Calculated properties

compound & system & theory & remark & result \\
\hline
gallium nitride (GaN) & complex formed by a S dopant on a N site and interstitial N & HSE06 & the host may rearrange around S_N–N_i(+2) & binding energy for S$_{N}^{+}$ + N$_{i}^{+}$ ⇌ (S$_{N}$-N$_{i}$)$^{2+}$ (energy released on pairing) -2.17 eV \\
monoclinic hafnia & complex formed by a La dopant on a Hf site and a W dopant on a Hf site & r2SCAN & some electrons of La_Hf–W_Hf(-4) may be the host's own & (2-/4-) charge transition level above the VBM 4.67 eV \\